{"compound": "Pt2BaP(116) surface", "space_group": "I41/amd, No. 141", "system": "a half layer of Pt termination above BaPtP", "method": "r2SCAN+rVV10", "half the trace of the surface stress tensor (tensile positive) [N/m]": 1.5}